First-principles data

formula	symmetry	case	functional	result	measured
Rb$_2$AgTlF$_6$	C2/m	+2% uniaxial strain along [100]	HSE06	theoretical E$_g$^dir 2.654 eV; energy relative to the unstrained structure 0.542 meV per atom; uniaxial stress σ (positive in tension) 0.571 GPa	-
PbZn$_5$S$_6$	P3m1	-	HSE06@PBE	theoretical E$_g$^dir 1.868 eV	-
AlSe (aluminum monoselenide)	-	sheet, +2% biaxial strain in its plane	HSE06@PBE	theoretical E$_g$^dir 3.308 eV	-
LiCdI$_3$	C2/m	-1.6% uniaxial strain along [100]	HSE06+D3	theoretical E$_g$^dir 3.616 eV	-
cyclododecasulfur (sulfur)	-	at 3 GPa	HSEsol	theoretical E$_g$^dir 2.891 eV	-
Ge$_6$HfSe$_8$	R$\bar{3}$	-	r²SCAN	theoretical E$_g$^dir 1.474 eV	-
SeS$_2$ (selenium disulfide)	P6$_3$/mmc	-	r2SCAN+D3(BJ)	theoretical E$_g$^dir 0.820 eV	-
MgMoN2	P63/mmc	-	GGA-PBEsol	theoretical E$_g$^dir 1.648 eV	-
PbHfS$_3$	R$\bar{3}$	on the lattice of BaHfS3	HSE06	theoretical E$_g$^dir 2.583 eV; median photon energy hν for optical transitions 4.940 eV	-
HfGeO$_4$ (hafnium germanate)	Cm	-	HSE06	theoretical E$_g$^dir 5.012 eV	-
K$_2$CdSiTe$_4$	I$\bar{4}$2m	+3% biaxial strain in the (110) plane, other dimensions held	MS1	theoretical E$_g$^dir 1.735 eV	-
C6H8B2Te4	P-1	at 1 GPa	HSE06+D3	theoretical E$_g$^dir 2.063 eV	-
AuTlI$_4$	C2/m	-	r2SCAN+rVV10	theoretical E$_g$^dir 0.590 eV	-
Mg$_7$Se$_5$Te$_2$	R3m	-	vdW-DF-C09	theoretical E$_g$^dir 1.690 eV	-
ordered Cs$_2$RbSb$_{0.5}$P$_{0.5}$	P$\bar{6}$m2	on the lattice of Cs4K2SbP	HSE06	theoretical E$_g$^dir 0.864 eV	-
HfSnO$_4$	P$\bar{3}$m1	-	MGGAC	theoretical E$_g$^dir 3.151 eV	-
Rb$_2$CdGeSe$_4$	I$\bar{4}$	-	evGW0@r2SCAN	theoretical E$_g$^dir 3.203 eV; median photon energy hν for optical transitions 6.944 eV	-
ordered In$_{0.6}$Al$_{0.2}$Ga$_{0.2}$P$_{0.4}$As$_{0.6}$	Pm	-1.6% uniaxial strain along [001]	HSE06	theoretical E$_g$^dir 1.107 eV; energy relative to the unstrained structure 2.280 meV per atom; uniaxial stress σ (positive in tension) -1.829 GPa	-
In$_3$Ga$_3$Se$_4$Te$_2$	-	sheet	PBE0@PBE	theoretical E$_g$^dir 2.642 eV	-
CB$_4$Cl$_6$O	R3m	at 1 GPa	evGW0@PBEsol	theoretical E$_g$^dir 6.902 eV	-
SbGaO$_3$	Cm	-	DSH	theoretical E$_g$^dir 4.898 eV; median photon energy hν for optical transitions 8.964 eV	-
RhAsS	Pmn2$_1$	on the lattice of CoAsS	vdW-DF-C09	theoretical E$_g$^dir 0.916 eV	-
CH6F6N3Bi	R-3m	-	HISS	theoretical E$_g$^dir 3.178 eV	-
In$_2$Ga$_4$AlAs$_7$	R3m	-	r²SCAN	theoretical E$_g$^dir 0.446 eV	-
HgZnSe2	Cm	+1.5% uniaxial strain along [11-20]	HSE06	theoretical E$_g$^dir 0.707 eV; energy relative to the unstrained structure 0.710 meV per atom; uniaxial stress σ (positive in tension) 0.834 GPa	-
rhombohedral perovskite BiAlO$_3$	-	+2% biaxial strain in the (10-10) plane	HSE06	theoretical E$_g$^dir 4.162 eV; hole effective mass m$_h$* harmonically averaged over directions 1.407 mₑ; energy relative to the unstrained structure 5.175 meV per atom; mean in-plane normal stress in the tension-positive convention 3.853 GPa	-
MgCdZn4Se6	P3m1	-0.75% uniaxial strain along [1-100]	r2SCANh	theoretical E$_g$^dir 2.035 eV	-
ordered IrAsTe$_{0.75}$Se$_{0.25}$	R3	-	B3PW91	theoretical E$_g$^dir 2.509 eV	-
PbSnS$_3$	P4/mbm	-	LC-ωPBE	theoretical E$_g$^dir 5.313 eV	PbSnS3 (orthorhombic, Pnma): band gap = 1.05 eV
C$_2$Br$_6$Se	P2$_1$/m	at 3 GPa	GW (G0W0 from r2SCAN)	theoretical E$_g$^dir 1.990 eV	-
LiTaTe$_2$	P6$_3$/mmc	-	HSE06@PBE	theoretical E$_g$^dir 1.326 eV	-
GePSe	C2/m	-	HSE06+D3(BJ)	theoretical E$_g$^dir 1.327 eV	-